Calculated properties

Formula; Space group; System; Theory; Result
Ba2LaCu3O7; Pmmm; -; r2SCAN+rVV10; total magnetic moment per atom 0.00 μB/atom
orthorhombic potassium graphitide; Fddd, orthorhombic; -; r²SCAN; total magnetic moment per atom 0.00 μB/atom
Cu4CdZnSn2S8; P-42m; -; HSE; volume 20.9 Å^3/atom
orthorhombic Ti3Fe intermetallic; Immm, orthorhombic; -; r²SCAN; "density ρ 5.48 g/cc; signed distance to the hull of all other phases (positive above) 37 meV per atom; cohesion energy 4.76 eV atom⁻¹; DOS at EF 0.87 per eV per atom"
monoclinic Ca3MoO6 (calcium molybdenum oxide); P21/c, monoclinic; (10-2) surface; r2SCAN+rVV10; "ionization potential (semilocal DFT) 5.12 eV; electron affinity (semilocal DFT) 2.34 eV"
cubic MgNi3C (magnesium nickel carbide); Pm-3m, cubic; (111) surface; r²SCAN; surface energy per unit area 1.83 J/m^2
monoclinic Zn2Sn2As3P; C2, monoclinic; -; the study of doping limits (r2SCAN+rVV10, against HSE06's band edges); "E_CBM − E_pin for n-type doping -0.10 eV; lowest Fermi level attainable by p-type doping, referenced to the VBM -0.15 eV"
orthorhombic LiNiSbO4; Imma, orthorhombic; neutral oxygen vacancy (V_O), O-rich growth conditions; r2SCAN+U; E_f 3.53 eV
yavapaiite-type BaGe(PO4)2; -; -; a learned potential, on slabs that it relaxed and DFT didn't; "⟨γ⟩_Wulff (MLIP-relaxed slabs, not DFT-relaxed) 0.87 J/m^2; Wulff area fraction of the main facet family from slabs relaxed with a machine-learning potential but not with DFT 56 %; equilibrium crystal shape (ECS) flatness (slabs relaxed by ML potential, not DFT) 1.31; Wulff shape elongation (MLIP-relaxed slabs, no DFT relaxation) 1.09; sphericity of the equilibrium crystal shape from slabs relaxed with a machine-learning potential rather than DFT 0.859"
triclinic PtICl; P-1, triclinic; (01-1) surface; r2SCAN+rVV10; surface energy per unit area 0.18 J/m^2
orthorhombic TmYPd intermetallic; Pnma, orthorhombic; (010) surface; r²SCAN; vacuum work function 3.25 eV
Mg8V5O16; C2/m; element: O; r2SCAN+U; energy to create one oxygen vacancy on a crystal facet 4.24 eV